{"compound": "unsupported 6-cation-layer (001) slab cleaved from ferroelectric o-ZrO2 (Pca21)", "system": "c-axis polar slab, 1×2 periodicity, 2 × (OH⁻ on the positive, H⁺ on the negative face), 1 Nb_Zr and 1 N_O per 53 Å² cell, dopants in the top cation layer of the P+ surface", "method": "one-shot HSE06 on r2SCAN+rVV10 orbitals and geometries", "remark": "the same calculation in r2SCAN+rVV10 missed its lab check; includes a lasting rearrangement of the host", "segregation energy from the film center, negative if favorable [eV per Nb]": -1.155}